Simulation summary

hydroxylated (001)-oriented monoclinic HfO2 surface with 7.6 × 10¹⁴ bridging OH/cm², band of the bend of OH bonded to two Hf (mixed with the symmetric Hf-O stretch of O bonded to two Hf; the 5th highest in wavenumber of 5 such; one mode per cell) at the reacting site after the step O-H* + (O)2HfCl2* → (O)3HfCl* + HCl (earlier: HfCl4 binds at O-H and loses Cl as HCl, then the grafted group loses Cl as HCl to another O-H; one surface proton had also moved), 1.1 nm² per periodic cell
functional: r²SCAN+rVV10
remark: not checked against measurements; the product may have lower forms; less sure, as it couples to atoms that were held
infrared intensity (per cell, field normal to the surface): 47 km/mol

Ag (Fm-3m), one nitrogen atom captured by a single vacancy, equilibrated vacancies, P_NH3 = P_H2 = 1 bar, provided no compound phase forms
functional: RPBE on rescaled r²SCAN geometries
remark: not checked against measurements; a site further from the vacancy may bind it more
log10 of the solubility in N atoms per host atom (100 °C): -58.5
log10 of the solubility in N atoms per host atom (400 °C): -31.3
log10 of the solubility in N atoms per host atom (800 °C): -18.4

non-crystalline In–Ga–Zn oxide with [In]:[Ga]:[Zn] = 2:1:2, Zn atom (bonded to 4 O; 3.92 Å from the defect) at interstitial H (charge -1; as a hydroxyl; nearest metals Zn at 2.4 Å, In at 2.5 Å, Zn at 2.6 Å, Zn at 3.0 Å and In at 3.0 Å)
functional: DFT-r2SCAN
remark: not checked against measurements; a learned potential made the glass; it may ionize in a larger cell; metals trap two of the electrons, and in HSE06 such forms are almost never as stable as charge +1; includes a lasting rearrangement of the glass; without the cell's charged background, about 0.2 eV higher per unit of positive charge; with the core hole its sign may differ
initial-state Zn 1s binding-energy shift (relative to its element's mean in the defect-free film): 0.27 eV
initial-state Zn 1s binding-energy shift (relative to the same atom without the defect): 0.07 eV

AlCl3 on Al-terminated RuAl(100) with 2.5 acac nm⁻² preadsorbed, 1.61 nm² cell, acac: acetylacetonate
functional: rev-vdW-DF2
net Bader charge on the adsorbate: -0.10 e
work function change on adsorption: 0.32 eV
highest harmonic wavenumber of the adsorbate: 473 cm-1

α-Al2O3 (R-3c), hafnium–zinc defect pair (Hf_Al–Zn_Al), charge 0, atom: O with 2 Al at 1.84 Å, 1 Hf at 2.05 Å and 1 Zn at 2.31 Å, 2.0 Å from the defect
functional: DFT-r2SCAN
Bader charge of O (ground state): -1.53 e
change in the Bader charge of O (from the perfect crystal): 0.15 e

crystalline GaF3 (R-3c), etch reaction GaF3(s) + 2 iPrOH(g) → GaF(OiPr)2(g) + 2 HF(g)
functional: r²SCAN+rVV10
overall reaction energy per atom removed: 3.29 eV

the reaction SiH2Cl2* → SiH2Cl* + Cl* on Si-terminated Mo3Si(110) precovered with 17.7 Mo per nm², 1.35 nm² cell
functional: harmonic transition-state theory on optB88-vdW//rev-vdW-DF2
remark: the same calculation in rev-vdW-DF2 missed its lab check on clean surfaces' barriers; may be too fast, as any rise to the separated fragments isn't counted; a reactant or product has no intact minimum; further bonds break past the saddle
log10 of the reaction probability per collision from the gas (300 °C): 0.0

indium zinc oxide (amorphous, 1 In per 1 Zn), Zn atom (bonded to 4 O; to 5 O without the defect; 3.23 Å from the defect) at an O vacancy with one H 4.2 Å away (charge +1; as H on metal; the missing O was bonded to 3 In and 1 Zn; the metals nearest to the vacant site are In at 2.0 Å, In at 2.3 Å, In at 2.5 Å, Zn at 2.6 Å and Zn at 2.6 Å)
functional: LAK on r²SCAN geometries
remark: such values missed their lab check; a learned potential made the glass
quadrupole coupling C_Q of ⁶⁷Zn: -21.4 MHz

IrSi (Pnma), added Nb atom, in an Ir site, the original Ir pushed off it
functional: DFT-r2SCAN
Bader charge of Nb: 1.54 e
magnetic moment of Nb: 0 μB
relaxation volume: 25.5 Å³
shortest Nb-Ir distance: 2.63 Å
shortest Nb-Si distance: 2.65 Å

CHCC adsorbed on Al/Cu-terminated η2-CuAl(001) (axes b < c < a)
functional: rev-vdW-DF2
shortest bond from adsorbate C to surface Al: 2.01 Å
shortest bond from adsorbate C to surface Cu: 2.18 Å
longest C-C bond length within the adsorbate: 1.35 Å
C-H bond length within the adsorbate: 1.09 Å

hexagonal La2O3, nitrogen dopant on an oxygen site (N_O), charge +4, at a 4-fold site of O, C1 but nearly Cs symmetry, local vibrational mode: the 3rd highest of 3, mostly of atoms other than the defect's N
functional: DFT-r2SCAN
remark: its lab check passed, but had no case like this
isotope shift of the harmonic wavenumber (¹⁵N in place of ¹⁴N at the defect's N): -1.9 cm-1

H2O2* on Co(0001)
functional: r²SCAN+rVV10//rev-vdW-DF2
remark: the same calculation in rev-vdW-DF2 missed its lab check on binding energies; some starts fell apart, so it may be short-lived
harmonic free energy of adsorption at 10 Pa (200 °C): 0.41 eV
harmonic free energy of adsorption at 10 Pa (300 °C): 0.63 eV
harmonic free energy of adsorption at 10 Pa (400 °C): 0.85 eV

SiHI/HfSi(210) adsorption system (Si-terminated surface, crystal axes chosen so that b < c < a)
functional: rev-vdW-DF2
shortest bond from adsorbate Si to surface Si: 2.67 Å
shortest bond from adsorbate Si to surface Hf: 2.68 Å
shortest bond from adsorbate H to surface Hf: 2.09 Å
shortest bond from adsorbate I to surface Hf: 2.95 Å
Si-H bond length within the adsorbate: 1.58 Å
Si-I bond length within the adsorbate: 2.75 Å

Re (P63/mmc), freestanding 2.9-nm-thick (0001)-oriented thin film, thickness of 13 atomic planes
functional: DFT-r2SCAN
remark: this method missed its lab check on elements' work functions
work function: 4.96 eV

acac dissociation from adsorbed Al(acac)(CH3) to Al(CH3)* + acac* on Al-terminated NiAl(100), acac: acetylacetonate
functional: RPBE//rev-vdW-DF2
remark: this method puts whole depositions too far uphill
reaction energy (each species adsorbed separately): -0.17 eV

gaseous W(CF3)Cl5, name: pentachloro(trifluoromethyl)tungsten
functional: G0W0@ωB97X-D3(BJ)//ωB97X-D3(BJ)
remark: not checked against measurements
binding energy of occupied level 7 (counted from the highest, with levels of like energy grouped): 13.4 eV
binding energy of occupied level 8 (counted from the highest, with levels of like energy grouped): 13.7 eV
binding energy of occupied level 9 (counted from the highest, with levels of like energy grouped): 14.3 eV
binding energy of occupied level 10 (counted from the highest, with levels of like energy grouped): 14.4 eV
binding energy of occupied level 11 (counted from the highest, with levels of like energy grouped): 14.7 eV
binding energy of occupied level 12 (counted from the highest, with levels of like energy grouped): 15.2 eV